When chalcopyrite CuBSe₂ (I4̄2d, tetragonal) is calculated with HISS+SOC, the lowest q = 0 optical phonon frequency ν_opt (minus sign if imaginary) is 80.18 cm-1. We ran r²SCAN on Ga₂AgSbTe₂ (I4̄m2, tetragonal) and found that its lowest q = 0 optical phonon frequency ν_opt (minus sign if imaginary) is 33.00 cm-1. When Sc₃Cu₃SiSe₈ (P4̄, tetragonal) (biaxial ε∥ = -2.4%, (001) plane) is calculated with GGA-PBEsol, the lowest q = 0 optical phonon frequency ν_opt (minus sign if imaginary) is 13.12 cm-1. We ran HSE on VTlK₂Se₄ (I4̄2m, tetragonal) (uniaxial strain ∥ [001]: +2%) and found that its lowest q = 0 optical phonon frequency ν_opt (minus sign if imaginary) is 37.52 cm-1. We ran GGA-PBEsol on CV₂ (P3̄m1, trigonal) (uniaxial strain ∥ [112̄0]: +1.2%) (remark: doubtful: the cells may differ in a second way, such as a distortion that only some of them made, so their differences needn't come from the stated change) and found that its lowest q = 0 optical phonon frequency ν_opt (minus sign if imaginary) is 245.2 cm-1. When Al₂AsSb (Pmn2₁, orthorhombic) (at 1.5 GPa) is calculated with r²SCAN, the lowest q = 0 optical phonon frequency ν_opt (minus sign if imaginary) is 49.04 cm-1, the lattice thermal conductivity (κxx + κyy + κzz)/3 at 300 K is 36.23 W m-1 K-1 and the isotopically pure lattice thermal conductivity κ_pure at 300 K, averaged over x, y and z is 36.91 W m-1 K-1. We ran PET-OMat-S (machine-learned potential) on Sn₃Ge₅ (Amm2, orthorhombic) and found that its lowest q = 0 optical phonon frequency ν_opt (minus sign if imaginary) is 39.35 cm-1. When PtBaTeO₆ (P312, trigonal) is calculated with r2SCAN+D3(BJ), the lowest q = 0 optical phonon frequency ν_opt (minus sign if imaginary) is 92.89 cm-1, the average ε∞ is 4.032, the n_avg (long-wavelength limit, mean over directions) is 2.008 and the optical birefringence (extraordinary minus ordinary) is -0.334. We ran MACE-MPA-0 (machine-learned potential) on Co₂CaSi₂ (I4/mmm, tetragonal) (uniaxial strain ∥ [110]: +2%) and found that its lowest q = 0 optical phonon frequency ν_opt (minus sign if imaginary) is 171.2 cm-1. When IrCu3 (I4/mmm) is calculated with PET-MAD-S 1.6 (machine-learned potential), the lowest q = 0 optical phonon frequency ν_opt (minus sign if imaginary) is 140.0 cm-1. When CuNi₃Ti₄ (Pmmm, orthorhombic) is calculated with PET-OMat-S (machine-learned potential), the lowest q = 0 optical phonon frequency ν_opt (minus sign if imaginary) is -68.57 cm-1. We ran GGA-PBEsol on TlMgRbF₄ (I4mm, tetragonal) (constrained to the KMgTlF₄ lattice) and found that its lowest q = 0 optical phonon frequency ν_opt (minus sign if imaginary) is 58.08 cm-1, its average ε∞ is 2.858, its n_avg (long-wavelength limit, mean over directions) is 1.691 and its optical birefringence (extraordinary minus ordinary) is -0.054. We ran r²SCAN on Ag₂BaBr₈ (I422, tetragonal) (uniaxial [110] strain of +2%, laterally clamped) (remark: doubtful: it relaxed to a cell whose proportions differ from the given one's by over 8%) and found that its lowest q = 0 optical phonon frequency ν_opt (minus sign if imaginary) is 29.89 cm-1. When TlRb₂PO₄ (I4̄2m, tetragonal) is calculated with HSE, the lowest q = 0 optical phonon frequency ν_opt (minus sign if imaginary) is -65.03 cm-1. When In₃Sc₂Ca (P4/mmm, tetragonal) is calculated with GGA-PBEsol, the lowest q = 0 optical phonon frequency ν_opt (minus sign if imaginary) is 73.74 cm-1. When Ta₂LuLaO₈ (C2, monoclinic) is calculated with PBE0-1/3, the lowest q = 0 optical phonon frequency ν_opt (minus sign if imaginary) is 98.99 cm-1.